[PW91] MoPI (P-6m2, no. 187), at a pressure of 3 GPa: electronic density of states near the Fermi level (within about 0.2 eV) = 0.607 states/eV per atom
[PBEsol] GaN: Hill shear modulus = 106.9 GPa, Hill-averaged Young's modulus = 270.7 GPa, elastic stiffness c11 = 351.1 GPa, elastic stiffness c12 = 135.7 GPa, elastic stiffness c13 = 95.21 GPa; vs lab value: shear modulus = 120 GPa (isotropic average), Young's modulus = 308 GPa (single crystal), C11 = 377 GPa (wurtzite, single crystal, 300 K, ultrasound resonance), C12 = 145 GPa (298 K), C13 = 106 GPa (wurtzite)
[PBE] ordered Ge0.5Sn0.5S0.5Se0.5 (R3m, no. 160): formation energy from the elements = -0.32 eV per atom
[PBEsol] CdMgS2 (P3m1): volume per atom = 23.7 Å³ per atom
[PBE] Al2Ga3InN6 (Cm, no. 8), +1.5% equibiaxial strain in (001), other strain components zero: theoretical band gap Eg = 1.52 eV
[PBE] Ni7PtSi4 (Pmm2, no. 25): theoretical band gap Eg = 0.00 eV
[rev-vdW-DF2] ZrSi3C2Ge2 (P3m1, no. 156): volume per atom = 15.2 Å³ per atom
[PBEsol] TaK3O8 (I-42m, no. 121): lowest ω_opt(Γ) (< 0 if imaginary) = 29.91 cm-1, average high-frequency dielectric constant = 2.759, orientationally averaged refractive index in the long-wavelength limit = 1.661, birefringence (ne − no) = 0.015
[PBEsol] Au2LuB2C (I4/mmm, no. 139): volume per atom = 13.3 Å³ per atom
[PBE+D3(BJ)] ordered TaMoS3.5Se0.5 (P3m1, no. 156) (remark: doubtful): electronic density of states near the Fermi level (within about 0.4 eV) = 0.338 states/eV per atom
[PBE] ordered Hf0.5Ti0.5RuO4 (P2/m, no. 10), under uniaxial strain of -1.2% in the [100] direction (remark: doubtful: the average over energy may be far from the value at the Fermi level itself, and can even change the other way): electronic density of states near the Fermi level (within about 0.4 eV) = 0.661 states/eV per atom
[revPBE] AuHf2 (I4/mmm, no. 139): lowest ω_opt(Γ) (< 0 if imaginary) = 87.49 cm-1
[SevenNet-0 (machine-learned potential)] Ag5InAsO6 (P312), +1% biaxial strain in the (0001) plane: volume per atom = 14.1 Å³ per atom
[PBEsol] LaSO (Cmce, no. 64), under uniaxial strain of +0.75% in the [100] direction: me* = 0.64 m_0
[PBEsol] SbCl3, isolated sheet: IP = 7.09 eV
[PBEsol] Ga2S2Te (I41md, no. 109), -3.6% biaxial strain parallel to (001): volume per atom = 24.1 Å³ per atom